Compound, System, Method, QTAIM charge of the reacting Ti atom at the transition state [e], QTAIM charge of the reacting H atom at the transition state [e]
pristine TiN(100), "reaction imidazole → N2C3H3* + H* (by N-H scission, with the H going to the surface's N), 1.16 nm² cell", r²SCAN+rVV10, 1.83, 0.49